Computed values

A pair made of a rhenium substitutional on molybdenum and a nitrogen substitutional on sulfur in molybdenite (molybdenum disulfide) (space group P6_3/mmc) (2H polytype, at the measured lattice, charge 0, atom: Mo with 1 N at 2.03 Å and 5 S at 2.41 to 2.42 Å, 2.0 Å from the defect) was studied in r2SCAN, where its ground-state Bader charge of Mo equals 1.41 e and its shift in the QTAIM atomic charge of Mo from its value in the defect-free crystal equals 0.15 e. Within r2SCAN on r2SCAN+rVV10 geometries, a Mo atom (bonded to 6 F) of intact adsorbed MoF6 on fluorinated monoclinic HfO2(-111) surface (18.3 F/nm²) (adsorption density 0.76 nm⁻²) (remark: the surface is metastable, as it has a lower form; a bond of the surface opens; less sure, as electrons probably drifted into a level that the hole pulls down) is found to have a final-state Bader charge of Mo, including the core-hole charge of 2.88 e and a core-hole-induced increase in the adsorbate's Bader electron count (overestimates CT) of 0.54.